{"formula": "orthorhombic Hf2Ni3Si4", "sg": "Cmce", "xc": "optB88-vdW", "DOS within ~0.4 eV of EF [states/eV per atom]": 0.407}
{"formula": "hexagonal Mg5Co9P7", "sg": "P-6", "xc": "DFT (r2SCAN)", "DOS within ~0.4 eV of EF [states/eV per atom]": 0.610}
{"formula": "monoclinic RuCoNi2Si8", "sg": "Cm", "case": "+2% strain applied along the [100] axis", "xc": "DFT (r2SCAN)", "DOS within ~0.4 eV of EF [states/eV per atom]": 0.259}
{"formula": "orthorhombic TiNiSi", "sg": "Pnma", "xc": "SCAN", "DOS within ~0.4 eV of EF [states/eV per atom]": 0.453}